DFT results

compound	symmetry	functional	remark	formation energy from the elements [eV/atom]
Bi3Pt2P	#4	PBEsol	-	-0.2
PbLi2O3	#36	LDA	doubtful: it includes the strain energy of another functional's geometry	-1.6
MnBaC2O6	#167	PBE+U	-	-2.4
PtFeGeSi	#4	PET-OMat-S (machine-learned potential)	-	-0.3
Li5CuCl6	C2/m	LDA	-	-1.8
Li6AsO5Cl	#216	rSCAN	-	-2.0
AuInK6S4	#148	r²SCAN	doubtful: it includes the strain energy of another functional's geometry	-1.0
La2Ru3Fe3Si4	P2/m	vdW-DF-cx	doubtful: it includes the strain energy of another functional's geometry	-0.5
AlRu2Mn	#139	PBEsol	-	-0.4
TiSeN2S	I-4m2	PBE	-	0.0
PbSi2C2Sn	#156	LDA	doubtful: it includes the strain energy of another functional's geometry	0.1
ordered In0.75Ga0.25N	#6	revPBE	doubtful: it includes the strain energy of another functional's geometry	0.1